DFT results

r2SCAN with spin–orbit coupling gives Bi2O3 [P-3m1] a valence-band spin-splitting energy of 0.00 meV, a valence-band spin-splitting coefficient α of 0.00 eV Å, a conduction-band spin splitting of 0.00 meV and a spin-splitting strength α in the conduction band of 0.00 eV Å. r²SCAN gives Sc4In3 [R-3] (remark: metallic, and in good metals electrons carry most of the heat) a bulk modulus divided by modulus of rigidity of 2.26, a longitudinal sound velocity of 4.53 km/s, a shear sound velocity of 2.39 km/s, an average acoustic velocity of 2.67 km/s, a Debye temperature θD of 281 K and a κL,min of 0.65 W/mK. r²SCAN predicts that the Au-Al-Sn compound Au2AlSn2 [Cmc2_1] has an average net Bader charge per Au atom of -1.26 e, an average net Bader charge per Al atom of 1.72 e and an average net Bader charge per Sn atom of 0.40 e. r2SCAN+U gives Sr4Fe6O13 [Iba2] a Fe 3d orbital occupancy per atom of 5.7, a band center ε_3d − E_VBM of occupied Fe states of -6.16 eV, an O 2p orbital occupancy per atom of 5.2 and a band center ε_2p − E_VBM of occupied O states of -3.20 eV. r²SCAN gives the Tb-Ga compound TbGa3 [Pm-3m] an ε1 at 633 nm of -12 and an imaginary part of the dielectric function at 633 nm of 35. r2SCAN+rVV10 gives CsAg2Br3 (cesium silver bromide) [Cmcm] an average electron effective mass of 0.36 m₀. r²SCAN gives the Ca-Au-Al compound CaAu3Al3 [P2_1/m] a volume per atom of 19.2 A^3/atom. r2SCAN+rVV10 shifted to the HSE06 gap gives Cs2LiAgSe2 (cesium lithium silver selenide) [Ibam] a calculated onset energy in excess of the band gap Eg of 0.17 eV, a direct optical absorption onset E_onset at 10 μm⁻¹ of 3.58 eV, a 589 nm absorption coefficient due to k-conserving transitions of 0.00 per μm and a theoretical maximum power conversion efficiency of a 0.5 μm thick solar cell from direct absorption of 9.5 %. r²SCAN predicts that the Yb-Pd-Ga compound Yb2Pd3Ga9 [C2/c] has a plasma frequency of 2.84 eV, an rms electron group velocity at EF of 5.29 ×10⁵ m/s, a bulk resistivity × electron mean free path of 33.6 ×10⁻¹⁶ Ω m², a ħω_p,min of 2.59 eV, a largest principal value of ωp of 2.96 eV and a ρλ product along the best axis of 30.6 ×10⁻¹⁶ Ω m². r²SCAN predicts that La2RhAl4Ge2 [I4/mmm] has a 11 component of the elastic stiffness tensor in Voigt notation of 175 GPa, a 12 component of the elastic stiffness tensor in Voigt notation of 41.0 GPa, a 13 component of the elastic stiffness tensor in Voigt notation of 44.1 GPa, a 33 component of the elastic stiffness tensor in Voigt notation of 164 GPa, a 44 component of the elastic stiffness tensor in Voigt notation of 49.6 GPa and a 66 component of the elastic stiffness tensor in Voigt notation of 49.4 GPa. r2SCAN+U gives RbPuBr3 (rubidium plutonium bromide) [Pnma] a ΔEf of -1.96 eV atom⁻¹. r2SCAN+rVV10 predicts that PuP2O6F2 [C2/m] has a magnetization M of 0.36 μB per atom.